Calculated properties

Formula; Case; Functional; Zinc-67 nuclear quadrupole coupling constant (NQCC) [MHz]; η_EFG; Voronoi atomic spin population ρ [electrons]; net s-electron spin within the atom's projector augmented-wave sphere [electrons]; Integrated p spin density inside the atomic PAW sphere [electrons]; Atomic d spin population ρd (PAW sphere) [electrons]
B4 ZnO; Ag–Mg complex (Ag_{Zn}–Mg_{Zn}), charge +1, spin 1, about C1 symmetry, nucleus: Zn with 4 O at 1.95 to 2.03 Å, 3.31 Å from the atom with the most spin; HSE06; 13.3; 0.34; 0.003; -0.003; -0.002; 0.008